First-principles data

With PBEsol+D3(BJ), we obtain for monoclinic MgZnCdHgSe4 (No. 6) (remark: doubtful: it includes the strain energy of another functional's geometry) a formation energy of -0.56 eV per atom.

Calculations on a 2D slab of InSbTe3 with DFT (r2SCAN) (remark: doubtful) yield an ionization energy of 5.38 eV.

With DFT-PBEsol, we obtain for a V_As^0 center in trigonal InAlAsSb (No. 156) (36-atom supercell, elemental reference states) (remark: doubtful: it includes the strain energy of another functional's geometry) a formation energy of 1.75 eV.

With DFT (LDA), we obtain for a V_Ga^0 center (site 4 of 5) in monoclinic Ga7AlAs8 (No. 8) (32-atom supercell, elemental reference states) (remark: doubtful: it includes the strain energy of another functional's geometry) a formation energy of 3.61 eV.

With DFT-PBEsol, we obtain for monoclinic Na3InCo2O6 (No. 12) a bulk modulus of 128 GPa.

Calculations on MoSi2-type Ti2Zn with DFT (LDA) yield a density of states within about 0.4 eV of the Fermi level of 0.945 states/eV per atom.

With DFT (LDA), we obtain for a hexagonal TaP(11-20) slab (No. 187) (thickness t = 11.5 Å) a density of states within about 0.2 eV of the Fermi level of 0.450 states/eV per atom.

Calculations on an As_i^0 center in CuAu-ordered InAlAs2 (calculated in a cell of 32 atoms) with RPBE (remark: doubtful) yield a net spin moment of the cell of 0.922 μB.

With PET-OMat-S (machine-learned potential), we obtain for a V_Sn^0 center in rhombohedral Mg2SnGeO6 (No. 146) (40-atom supercell, elemental reference states) a formation energy of 9.82 eV.

Calculations on orthorhombic Fe3CoPdNi (No. 38) with EAM (force field) yield a volume of 12.1 Å³ per atom.

With DFT-PBEsol, we obtain for a V_Te^0 center in rhombohedral PbSnSTe (No. 160) (calculated in a cell of 28 atoms) (remark: doubtful) a net spin moment of the cell of 0.238 μB and a largest spin moment on one atom of 0.006 μB.

Calculations on a D022 NbPd3(100) slab (No. 139) (thickness t = 3.9 Å) with DFT-PBEsol yield a density of states within about 0.2 eV of the Fermi level of 1.180 states/eV per atom.

With DFT (r2SCAN), we obtain for a V_Cd^0 center in rhombohedral CdPtF6 (No. 148) (calculated in a cell of 32 atoms) a net spin moment of the cell of 2 μB and a largest spin moment on one atom of 0.242 μB.

With DFT-PBE, we obtain for an orthorhombic LaMnSi2(001) slab (No. 63) (thickness t = 8.1 Å) a mean distance to the nearest neighbour of 2.543 Å, a distance between the film's outermost nuclei of 6.276 Å and a shortest distance between two atoms of 2.342 Å.

Calculations on a Ga_Si center in rhombohedral Mg2GeSiO6 (No. 146) (sublattice concentration 1/4) with DFT-PBE yield a substitution energy of 4.76 eV.

Calculations on an In_Mo center in a sheet of WMoS4 (25% In-doped, at an in-plane biaxial strain of +1%) with rSCAN yield an electron affinity of 5.57 eV.

With PBE+D3(BJ), we obtain for a V_Mo^0 center (site 2 of 3) in monoclinic MoSSe (No. 8) (27-atom supercell, elemental reference states) a formation energy of 6.73 eV.

Calculations on an antifluorite Ir2P(111) slab (thickness t = 9.7 Å) with r2SCAN+rVV10 yield a work function of 5.09 eV.

Calculations on a 2H-AlN(10-10) slab (thickness t = 10.8 Å) with HSE06@PBE yield an electron affinity of 2.63 eV. In the lab, AlN (wurtzite, P63mc) shows an electron affinity of 1.9 eV (298 K).

Calculations on rhombohedral HfNbC2 (No. 166) with DFT (r2SCAN) yield a density of states within about 0.4 eV of the Fermi level of 0.292 states/eV per atom.

With PET-MAD-S 1.6 (machine-learned potential), we obtain for a monoclinic MgZn3S3Se(010) slab (No. 8) (thickness t = 5.8 Å) a surface energy of 0.51 J/m².

Calculations on a V_Si^0 center (site 2 of 3) in orthorhombic Si3C (No. 44) (silicon-rich, 40 atoms/cell) with SevenNet-0 (machine-learned potential) (remark: doubtful: it relaxed to a cell whose proportions differ from the given one's by over 8%) yield a formation energy of 1.27 eV.

With RPBE, we obtain for a (001) film of HfO2 (about 8 Å thick, with Ge for the outermost Hf) a calculated smallest direct gap of 2.670 eV.

With DFT-PBE, we obtain for trigonal CdZn2Se3 (No. 156) a lattice constant a of 4.149 Å and a lattice constant c of 10.24 Å.

With DFT-PBE, we obtain for a 15R-ZnS(11-20) slab (thickness t = 3.8 Å) a surface energy of 0.30 J/m².

Calculations on the (100) surface of InSb (Imm2) (8.4 Å film) with DFT-PBEsol (remark: doubtful) yield a density of states within about 0.2 eV of the Fermi level of 0.498 states/eV per atom.

Calculations on Bi4Sb4Se3S3Te6 (Pm) with revPBE+D3 (remark: doubtful: it includes the strain energy of another functional's geometry) yield an energy of mixing from Bi2Sb2S3Te3 and Bi2Sb2Se3Te3 in the R3m structure of 3.703 meV/atom.

Calculations on the (001) surface of CrGeTe2 (Pnnm) (6.1 Å film) with PET-OMat-S (machine-learned potential) yield a surface energy of 0.43 J/m².

With DFT-PBEsol, we obtain for tetragonal BiCuSeO (No. 129) a calculated band gap of 0.19 eV. In experiments on it, the band gap is 0.8 eV (ZrSiCuAs type, indirect).

With SevenNet-0 (machine-learned potential), we obtain for cubic Sb2Sn2O7 (No. 227) a bulk modulus of 163 GPa.

Calculations on tetragonal K2MnF4 (No. 139) with rSCAN yield a magnetic moment of 0.71 μB per atom.

With PET-MAD-S 1.6 (machine-learned potential), we obtain for the (110) surface of WP2 (C2/m) (11.6 Å film) a surface energy of 1.42 J/m².